Computed values

A Be–Be defect pair (BeB–BeB) in h-BN (at the measured lattice, charge 0, spin 1, about C1 symmetry, nucleus: B with 3 N at 1.40 to 1.47 Å, 3.13 Å from the atom with the most spin) was studied in PBEsol on HSE06 geometries, where its isotropic ¹¹B hyperfine coupling constant equals -7.08 MHz, its A_dip(¹¹B) (A∥ = A_iso + 2A_dip) equals -1.14 MHz, its e²qQ/h for ¹¹B equals 3.50 MHz and its net unpaired spin inside the atomic Voronoi polyhedron equals -0.001 electrons.